DFT results

gaseous PtO2, name: platinum dioxide; ωB97M-V//ωB97X-D3(BJ) (remark: unsure, as CCSD(T) disagrees; the double hybrid and the other functionals disagree; spin-contaminated); AIE 11.31 eV
gaseous Al(OH)2, name: dihydroxoaluminium; B2GP-PLYP-D3(BJ)//ωB97X-D3(BJ) (remark: not checked against measurements; a structure keeps a stray imaginary mode); AIE 7.23 eV
gaseous Ni(MeCp), name: (methylcyclopentadienyl)nickel; ωB97M-V//ωB97X-D3(BJ) (remark: a ground state's spin is unsure); AIE 6.71 eV
gaseous GeHF, name: fluorogermylene; CCSD(T)//ωB97X-D3(BJ) (remark: not checked against measurements); AIE 9.81 eV; VEA 0.82 eV; electron affinity E(optimized neutral) − E(optimized anion) 0.91 eV; E(neutral) − E(anion) at the anion's equilibrium geometry 1.01 eV
gaseous pyridine; r2SCAN-D4//ωB97X-D3(BJ); AIE 8.82 eV
gaseous C6F14, name: perfluorohexane; r2SCAN-D4//ωB97X-D3(BJ); AIE 10.82 eV
gaseous Al(OSiMe3), name: (trimethylsiloxo)aluminium; ωB97M-V//ωB97X-D3(BJ) (remark: not checked against measurements); AIE 8.64 eV
gaseous PH2Cl, name: chlorophosphine; ωB97M-V//ωB97X-D3(BJ) (remark: not checked against measurements); AIE 9.67 eV; electron affinity E(optimized neutral) − E(optimized anion) 0.61 eV; E(neutral) − E(anion) at the anion's equilibrium geometry 2.46 eV
gaseous CH3OCF2; ωB97M-V//ωB97X-D3(BJ) (remark: not checked against measurements); AIE 7.11 eV
gaseous Ge(tBu)Cl2, name: (tert-butyl)dichlorogermanium; ωB97M-V//ωB97X-D3(BJ) (remark: not checked against measurements); AIE 7.35 eV
gaseous SnH2Br2, name: dibromodihydridotin; r2SCAN-D4//ωB97X-D3(BJ) (remark: not checked against measurements); AIE 9.77 eV; VEA 0.20 eV; electron affinity E(optimized neutral) − E(optimized anion) 1.70 eV; E(neutral) − E(anion) at the anion's equilibrium geometry 3.02 eV
gaseous NiI(NH2), name: amidoiodonickel; ωB97M-V//ωB97X-D3(BJ) (remark: not checked against measurements; a ground state's spin is unsure); ionization energy (adiabatic, cation rearranged) 9.00 eV